Calculated properties

PtSrGe3 (space group I4mm, tetragonal), -4.5% biaxial strain in the (001) plane, other dimensions held | vdW-DF-cx | density of states N(E) averaged over approximately E_F ± 0.2 eV 0.281 states/eV per atom
Nb3Te2 (space group I4/mmm), +0.75% uniaxial strain along [110] | LDA | density of states N(E) averaged over approximately E_F ± 0.2 eV 0.502 states/eV per atom
Au5Ta (space group P4/mmm, tetragonal), +1.5% uniaxial strain along [100] | r2SCAN | density of states N(E) averaged over approximately E_F ± 0.2 eV 0.413 states/eV per atom | strain energy E_s 1.273 meV per atom | applied uniaxial stress (σ > 0 for tension) 1.601 GPa
SnLa4Se3 (space group I4/mmm, tetragonal), -2.25% uniaxial strain along [110], other dimensions held | r2SCAN | density of states N(E) averaged over approximately E_F ± 0.2 eV 0.418 states/eV per atom | strain energy E_s 5.771 meV per atom | applied uniaxial stress (σ > 0 for tension) -2.655 GPa
TaW6Cu (space group P4/mmm) | optB88-vdW+SOC | density of states N(E) averaged over approximately E_F ± 0.2 eV 0.648 states/eV per atom
GaCu2AuS4 (space group I-42m, tetragonal), -1% biaxial strain in the (001) plane | PBEsol | density of states N(E) averaged over approximately E_F ± 0.2 eV 0.630 states/eV per atom | strain energy E_s 0.785 meV per atom | average in-plane stress (tensile positive) -0.654 GPa
Pt3ScGe (space group P4mm, tetragonal) | optB88-vdW | density of states N(E) averaged over approximately E_F ± 0.2 eV 0.375 states/eV per atom
FeTaSc2 (space group Imm2, orthorhombic) | LDA | density of states N(E) averaged over approximately E_F ± 0.2 eV 0.664 states/eV per atom | average Fermi velocity 3.145 10⁵ m/s
VLiC2O6 (space group R-3, rhombohedral) | PBEsol+SOC | density of states N(E) averaged over approximately E_F ± 0.2 eV 0.526 states/eV per atom | largest atomic spin magnetic moment 1.857 Bohr magnetons | max. abs. orbital moment on a single atom 0.049 Bohr magnetons
Hf3Si (space group Cmcm) | r2SCAN | density of states N(E) averaged over approximately E_F ± 0.2 eV 0.526 states/eV per atom
Fe3WSi2 (space group P4/mmm, tetragonal), at 3 GPa | vdW-DF2 | density of states N(E) averaged over approximately E_F ± 0.2 eV 0.471 states/eV per atom
V3TaTi2C4 (space group P-3m1, trigonal), at 4 GPa | mBEEF | density of states N(E) averaged over approximately E_F ± 0.2 eV 0.452 states/eV per atom | spin polarization around the Fermi energy 20.17 % | largest atomic spin magnetic moment 1.090 Bohr magnetons
Co4RuNb (space group F-43m, cubic), +1.5% biaxial strain in the (111) plane | LDA | density of states N(E) averaged over approximately E_F ± 0.2 eV 1.651 states/eV per atom | spin polarization around the Fermi energy -33.08 % | largest atomic spin magnetic moment 1.022 Bohr magnetons
D022 Al3Nb | LAK | density of states N(E) averaged over approximately E_F ± 0.2 eV 0.137 states/eV per atom
Sn3Ga2Mg2 (space group P-1, triclinic), on the lattice of In2Ga2Sn3 | vdW-DF-C09 | density of states N(E) averaged over approximately E_F ± 0.2 eV 0.420 states/eV per atom
PtIrBa2O6 (space group Fm-3m, cubic) | LAK | density of states N(E) averaged over approximately E_F ± 0.2 eV 1.187 states/eV per atom
AgCuBi (space group I4/mmm) | PBEsol | density of states N(E) averaged over approximately E_F ± 0.2 eV 0.420 states/eV per atom
AgMg3Nb6 (space group Amm2, orthorhombic) | r²SCAN+SOC | density of states N(E) averaged over approximately E_F ± 0.2 eV 0.718 states/eV per atom
Pd2LaCaSi4 (space group Amm2, orthorhombic) | HSE12 | density of states N(E) averaged over approximately E_F ± 0.2 eV 0.272 states/eV per atom
IrB (space group Cmcm, orthorhombic), -1.5% biaxial strain in the (010) plane | WC | density of states N(E) averaged over approximately E_F ± 0.2 eV 0.144 states/eV per atom
Lu5Ru4In (space group P4/mmm) | PBEsol | density of states N(E) averaged over approximately E_F ± 0.2 eV 0.685 states/eV per atom | Voigt–Reuss–Hill shear modulus 50.98 GPa | Hill-averaged Young's modulus 132.5 GPa | elastic stiffness constant C11 208.2 GPa | elastic stiffness constant C12 75.57 GPa | elastic stiffness constant C13 77.98 GPa
PtMn4TaC2 (space group Immm, orthorhombic) | optB88-vdW | density of states N(E) averaged over approximately E_F ± 0.2 eV 0.995 states/eV per atom | spin polarization around the Fermi energy -5.26 % | largest atomic spin magnetic moment 0.385 Bohr magnetons
NiPtSi2 (space group Pmn21) | r2SCAN | density of states N(E) averaged over approximately E_F ± 0.2 eV 0.243 states/eV per atom
Mg4In3Sn (space group P4/mmm), on the lattice of Mg4In3Ga | LDA (VWN) (remark: doubtful) | density of states N(E) averaged over approximately E_F ± 0.2 eV 0.403 states/eV per atom
C54 TiSi2 (space group Fddd), +1.5% shear strain between [100] and [001] | SCAN | density of states N(E) averaged over approximately E_F ± 0.2 eV 0.349 states/eV per atom
Zr3Ti3N (space group P1) | OFR2 | density of states N(E) averaged over approximately E_F ± 0.2 eV 0.984 states/eV per atom
NiSc2Mg (space group P4/mmm, tetragonal) | WC | density of states N(E) averaged over approximately E_F ± 0.2 eV 0.815 states/eV per atom | average Fermi velocity 3.838 10⁵ m/s
TiCu (space group Pm-3m, cubic), on the lattice of CuHf | WC | density of states N(E) averaged over approximately E_F ± 0.2 eV 0.845 states/eV per atom | average Fermi velocity 2.896 10⁵ m/s | spin polarization around the Fermi energy 3.33 % | largest atomic spin magnetic moment 0.536 Bohr magnetons
ZnIr4Ca2Ge3 (space group P-4m2, tetragonal) | TM | density of states N(E) averaged over approximately E_F ± 0.2 eV 0.350 states/eV per atom
GaNiTa (space group P-62m, hexagonal), -2% biaxial strain in the (0001) plane | PBEsol | density of states N(E) averaged over approximately E_F ± 0.2 eV 0.410 states/eV per atom | strain energy E_s 8.368 meV per atom | average in-plane stress (tensile positive) -4.881 GPa
PdMn5 (space group Pmmm, orthorhombic) | TASK | density of states N(E) averaged over approximately E_F ± 0.2 eV 0.925 states/eV per atom
Ni2CuSn (space group Fm-3m) | PBEsol+SOC | density of states N(E) averaged over approximately E_F ± 0.2 eV 0.550 states/eV per atom | average Fermi velocity 6.100 10⁵ m/s